We ran r2SCAN+rVV10 on NiK$_2$P$_2$ in Cmcm and found that its ΔH$_f$ is -0.58 eV atom⁻¹.